Computed values

Crystal  Space group  System  Method  Result
ordered Mg0.5Hg0.25Cd0.25Te  No. 82  light: lamp, lifetime: 1, gap: HSE06, bands: semilocal  a photovoltaic cell's simulation (drift-diffusion, with HSE06's gap and AMSET on r2SCAN's bands)  PCE under the lamp 29.7 %; Voc under lamp light 0.84 V; Isc per watt of incident lamp light 460 mA/W; PV cell fill factor in lamplight 77 %
Sc3RhB2  No. 47  -  r²SCAN  density ρ 4.88 g/cc; energy above the convex hull of competing phases 83 meV atom⁻¹; E_coh per atom 5.72 eV atom⁻¹; density of states at the Fermi level 0.37 per eV per atom
(010) WCoBe surface  No. 74  -  r²SCAN  E_vac − EF 4.38 eV
NiSbAs  No. 9  -  r²SCAN  G 43 GPa; elastic modulus 107 GPa
(111) AgMn2InTe4 surface  No. 121  -  r2SCAN+rVV10  surface energy σ 0.51 J/m^2
La2SiOSe4  P21  no spin  r2SCAN+rVV10  density ρ 5.15 g/cc; E_coh per atom 5.39 eV atom⁻¹
ZrNbMn4  F-43m  -  PBEsol  density ρ 8.39 g/cc; energy above the convex hull of competing phases 21 meV atom⁻¹; density of states at the Fermi level 1.16 per eV per atom
KV6Se8  No. 1  -  r2SCAN+rVV10  E_f -1.10 eV atom⁻¹
CsNbN2  Fd-3m  -  HSE06  V/N 21.8 Å^3/atom
BaCoTe3  No. 11  -  r²SCAN  E_f -0.86 eV atom⁻¹
CrRu4Ga2Al  I4/mmm  -  r²SCAN  G 105 GPa; elastic modulus 271 GPa
(102) ErFeC surface  No. 131  -  r²SCAN  surface energy σ 1.73 J/m^2
CuIn2Si2N5  No. 5  -  r²SCAN  calculated smallest direct gap 1.48 eV
ordered Sc0.6In0.4N  No. 62  -  r²SCAN  density ρ 5.66 g/cc; energy above the convex hull of competing phases 189 meV atom⁻¹; E_coh per atom 5.24 eV atom⁻¹
monocalcium aluminate-II  -  -  DD-r2SCANH  DD-r2SCANH minimum direct gap minus fundamental gap 0.05 eV
FeNi3Ge4  No. 6  -  r²SCAN  E_f -0.17 eV atom⁻¹
(10-14) La2MnAlSi2 surface  No. 164  -  r²SCAN  E_vac − EF 3.58 eV
MgCoAl  No. 74  -  PBEsol  density ρ 4.22 g/cc; density of states at the Fermi level 0.76 per eV per atom
Ti2SnO6  No. 14  -  r2SCAN+rVV10  V/N 10.8 Å^3/atom
Fe3GaO4F4  Pmc21  -  r2SCAN+U  magnetic moment 0.00 μ_B/atom
Sc2Fe3Sn  No. 164  NM calculation  r²SCAN  V/N 15.1 Å^3/atom
CrGa4Ge  P4/mmm  -  r²SCAN  V/N 18.9 Å^3/atom
Na4SnTe4  P-421c  (101) surface  r²SCAN  surface energy σ 0.22 J/m^2
FeP3N6  No. 1  -  r2SCAN+rVV10  V/N 11.5 Å^3/atom